First-principles data

Q: What does LAK on r²SCAN geometries give for an In atom (bonded to 6 O; 3.90 Å from the defect) at interstitial H (charge -1; as H on metal; nearest metals Ga at 1.7 Å, Zn at 1.8 Å, Zn at 2.6 Å, In at 3.0 Å and Ga at 3.1 Å) in InGaZnO4 (amorphous, quench rate = 270 K/ps) (remark: such values missed their lab check, which had only other elements; a learned potential made the glass; usually not the lowest form at this charge)?
A: The ¹¹⁵In NMR quadrupolar coupling parameter C_Q is 191 MHz.